Computed values

crystal & space group & system & theory & hole mobility μ_h along the most favorable axis, calculated with full matrix elements [cm2/V·s] & hole mobility perpendicular to the c axis in a tetragonal, trigonal or hexagonal crystal [cm2/V·s] & mobility of holes in the c direction for tetragonal, trigonal or hexagonal symmetry [cm2/V·s] & hole weighted mobility μ_w (mobility × DOS mass^(3/2)) [cm2/V·s] & momentum relaxation time τ_m for holes [fs] & abs(S) at n_h = 10¹⁸ cm⁻³ (same model) [μV K⁻¹] \\
\hline
LaCdAsO & P4/nmm, No. 129 & carriers: holes & PBEsol, with HSE06's band energies & 98 & 98 & 29 & 28 & 21 & 380 \\